First-principles data

According to GGA-PBE, a neutral V_{Hf} center in rhombohedral ordered Hf0.5Ti0.5C (R-3m) (28-atom supercell, referenced to the pure elements) has a formation energy of 8.70 eV.
According to r²SCAN+D3(BJ), a neutral V_{Sb} center in paraelectric ISSb (24-atom supercell, referenced to the pure elements) has a formation energy of 2.94 eV.
At the GGA-PBE level, a neutral V_{Pb} center (site 2 of 2) in triclinic Ge2PbSi (P1) (32-atom supercell, referenced to the pure elements) (remark: doubtful: it relaxed to a cell whose proportions differ from the given one's by over 8%) shows a formation energy of 1.44 eV.
At the PET-OMAD-S (machine-learned potential) level, a neutral P_{Sb} center in trigonal ordered InP0.5Sb0.5 (P3m1) (36-atom supercell, referenced to the pure elements) shows a formation energy of -0.36 eV.
According to r²SCAN, a neutral N vacancy in ScCu2N2I (P-6m2) (24-atom cell, from the pure elements) (remark: doubtful) has a formation energy of -0.89 eV.
According to r²SCAN, a neutral V_{Se} center (site 2 of 6) in trigonal CdMg3Se6Zn2 (P3m1) (36-atom supercell, referenced to the pure elements) has a formation energy of 4.18 eV.
At the r²SCAN level, a neutral Cd_{Na} center in orthorhombic CdNaSb (Pnma) (24-atom supercell, referenced to the pure elements) shows a formation energy of 1.75 eV.
At the GGA-PBEsol level, a neutral Mg_{Zn} center in orthorhombic ordered Mg0.75Zn0.25O (Cmmm) (-1% biaxial strain in the (001) plane (cubic {110}), 32-atom supercell, referenced to the pure elements) shows a formation energy of -2.88 eV.
At the MACE-MPA-0+D3(BJ) (machine-learned potential) level, a neutral Li_{i} center in β-ClHfN (+1.6% biaxial strain in the (0001) plane of the ordered structure, 24-atom supercell, referenced to the pure elements) shows a formation energy of -0.99 eV.
At the LAK level, a neutral Mg_{Zn} center in tetragonal ordered Mg0.5Zn0.5O (P-4m2) (32-atom supercell, referenced to the pure elements) (remark: doubtful: it includes the strain energy of another functional's geometry) shows a formation energy of -2.23 eV.
At the GGA-PBE level, a neutral V_{O} center (next to 1 Si) in tetragonal O8SiSnZn4 (I-4) (28-atom supercell, referenced to the pure elements) (remark: doubtful: it includes the strain energy of another functional's geometry) shows a formation energy of 4.68 eV.
At the DFT-LDA level, a neutral Te-on-Zn antisite (site 1 of 3) in Cd2HgZn3Te6 (P3m1) (36-atom cell, from the pure elements) (remark: doubtful: it includes the strain energy of another functional's geometry) shows a formation energy of 2.14 eV.
According to GGA-PBEsol, a neutral Hf_{i} center in tetragonal Ge2Hf3 (P4/mbm) (Ge-rich limit, 40-atom supercell) has a formation energy of 5.92 eV.
According to GGA-PBEsol, a neutral Si_{C} center (site 6 of 6) in trigonal C2PbSi (P3m1) (36-atom supercell, referenced to the pure elements) has a formation energy of 0.96 eV.
At the GGA-PBEsol level, a neutral V_{C} center (next to 1 Hf, 2 Mo and 3 Ti) in monoclinic C4HfMoTi2 (P2/m) (32-atom supercell, referenced to the pure elements) (remark: doubtful: it includes the strain energy of another functional's geometry) shows a formation energy of -0.13 eV.
At the GGA-PBEsol level, a neutral O vacancy (3-fold site) in MgV2O6 (C2/m) (27-atom cell, from the pure elements) (remark: doubtful: it includes the strain energy of another functional's geometry) shows a formation energy of 4.69 eV.
According to r²SCAN, a neutral V_{S} center in rhombohedral Cu3NbSSe3 (R3m) (32-atom supercell, referenced to the pure elements) has a formation energy of 4.25 eV.
At the GGA-PBEsol level, a neutral Ag_{i} center in tetragonal Ag2K2SeTe (P4mm) (24-atom supercell, referenced to the pure elements) shows a formation energy of 1.72 eV.
At the MACE-MPA-0+D3(BJ) (machine-learned potential) level, a neutral Ba vacancy in BaLaAlO4 (I4mm) (35-atom cell, from the pure elements) shows a formation energy of 7.14 eV.
According to MACE-MPA-0 (machine-learned potential), a neutral V_{O} center (site 1 of 2) in rhombohedral Al3O6Sc (R3) (40-atom supercell, referenced to the pure elements) has a formation energy of 7.29 eV.
At the GGA-PBEsol level, a neutral Li_{i} center in cubic N4Zr3 (I-43d) (Zr-rich limit, 28-atom supercell) shows a formation energy of 0.60 eV.
According to GGA-PBEsol, a neutral Sn_{i} center in trigonal Pt2S7SeSn2 (P3m1) (36-atom supercell, referenced to the pure elements) (remark: doubtful: it includes the strain energy of another functional's geometry) has a formation energy of 1.10 eV.
According to r²SCAN, a neutral Li vacancy (site 2 of 2) in Na3Li3CdBr8 (C2/m) (30-atom cell, from the pure elements) has a formation energy of 4.36 eV.
At the PBE+D4 level, a neutral As-on-In antisite (next to 4 N) in In3N2As (P63mc) (36-atom cell, from the pure elements) (remark: doubtful: it includes the strain energy of another functional's geometry) shows a formation energy of 2.18 eV.